First-principles data

HSE run on SrSi7P10 in P1, no. 1, point defect Se_{P} (site 3 of 10), 1 in 20 (remark: doubtful: it includes the strain energy of another functional's geometry) finished: substitutional energy = 0.83 eV
GGA-PBEsol run on Sr6Ga5N in R-3c, neutral Sr vacancy, 24-atom cell, from the pure elements finished: defect formation enthalpy ΔHf = 1.82 eV
HSE run on LiLuSTe in P3m1, no. 156 finished: lattice parameter a = 4.139 Å, lattice parameter c = 6.910 Å, density = 5.533 g cm⁻³, mean nearest-neighbour distance = 2.554 Å, shortest interatomic distance = 2.387 Å
evGW@r²SCAN run on rock-salt GaN in Fm-3m, Sc substituting for Ga, 1 in 16 finished: calculated largest energy gap near the Fermi level = 1.734 eV, calculated occupied-unoccupied gap = 1.734 eV [measured: undoped GaN (hexagonal (C6v)): band gap 3.5 eV (single crystal, direct)]
HSE run on Pt5NiGe4 (010) in Amm2, no. 38, 5.2 Å film (remark: doubtful: it includes the strain energy of another functional's geometry) finished: surface energy per unit area = 1.30 J/m2
GGA-PBEsol run on Mg3Pb3P2TeO14 in P321, no. 150, point defect Ge_{P}, 1 in 4 (remark: doubtful: the moment doesn't fit the electron count, so bands are partly filled on this k-mesh) finished: calculated largest energy gap near the Fermi level = 3.300 eV, calculated occupied-unoccupied gap = 0.000 eV [measured: undoped Mg3Pb3P2TeO14 (trigonal, P321): band gap 4.96 eV]
N12 run on Ir3Se2Te4 (110) in C2/m, no. 12, 7.7 Å film finished: surface energy per unit area = 1.03 J/m2
GGA-PBEsol run on UOSe in P4/nmm, Cl substituting for Se, 12.5% Cl finished: lattice parameter a = 3.821 Å, lattice parameter c = 6.942 Å, average distance from the dopant site to its 13 nearest neighbors = 3.127 Å, relative change in volume per atom = 0.283 %
r²SCAN run on SrNiGe2 in Cmcm, (001) surface, 6.3 Å film finished: surface energy per unit area = 1.00 J/m2
HSE run on MgY2S3, (100) film, about 8 Å thick ({110} on the underlying cubic axes) finished: calculated Eg = 0.00 eV
HSE run on TaMo2CN2 in P-6m2, no. 187, neutral point defect V_{Ta}, 24-atom cell, from the pure elements (remark: doubtful: it includes the strain energy of another functional's geometry) finished: defect formation enthalpy ΔHf = 3.04 eV
HSE run on AuO in C2/c, no. 15, neutral point defect V_{Au} (next to 2 O), 32-atom cell, O-rich (remark: doubtful: it includes the strain energy of another functional's geometry) finished: defect formation enthalpy ΔHf = 0.56 eV